| crystal | symmetry | system | theory | remark | isotropic HFCC of ²⁹Si [MHz] | anisotropic ²⁹Si hyperfine constant b (A∥ = a + 2b) [MHz] |
|---|---|---|---|---|---|---|
| diamond cubic Si | Fd-3m | Sb on Si's site next to interstitial N, charge +1, spin 1/2, about Cs symmetry, nucleus: Si with 4 Si at 2.36 to 2.37 Å, 9.54 Å from the atom with the most spin | DD-PBE0 on HSE06 geometries | sensitive to the k-mesh; the isotropic part lacks core polarization | -9.60 | -1.19 |